Simulation summary

PtTi (P213), on the lattice of PtAl; DFT (PBEsol); bulk modulus 284 GPa
CMn6O2 (P-31m), under 10 GPa; DFT (r2SCAN) (remark: doubtful); elastic constant C44 52.00 GPa; Poisson's ratio (Hill average) 0.336; longitudinal speed of sound in a polycrystal 6.143 km/s; transverse speed of sound in a polycrystal 3.055 km/s; elastic Debye temperature 462.6 K
ordered InZrSe1.5S1.5 (Pm), (001) biaxial strain, ε = +1%; DFT-LDA; density of states within about 0.2 eV of the Fermi level 0.586 states/eV per atom
HgCN2 (P21/c), -0.5% biaxial strain in the (001) plane; rev-vdW-DF2; onset of strong absorption (10 per μm) 2.865 eV; reflectance at 589 nm 19.76 %; refractive index at 589 nm 2.601; extinction coefficient at 589 nm 0.024; refractive index at 193 nm 2.102; extinction coefficient at 193 nm 1.275